rVV10 gives C12H8AgN5O3 in C2 an effective mass of electrons of 2.65 m_0.
PBEsol predicts that Pb6STe5 in C2/m (-2% biaxial strain in the (010) plane) has a volume of 31.0 Å³ per atom.
r2SCAN predicts that TiCo2Al2 in R3m (-3% uniaxial strain along [0001], other dimensions held) has a net spin moment of 0.35 μB per atom.
HSE12s predicts that Sc6Mg2O in Fm-3m (under biaxial strain of -1.5% in the (110) plane) has a volume of 20.6 Å³ per atom.